Calculated properties

orthorhombic Ga4InP2N2Sb (space group Imm2)
functional: r2SCAN
mean nearest-neighbour (NN) distance of nitrogen for a coordination number of 4: 2.081 Å

monoclinic Ga3SiCN3 (space group Pm)
functional: r2SCAN
mean nearest-neighbour (NN) distance of nitrogen for a coordination number of 4: 1.932 Å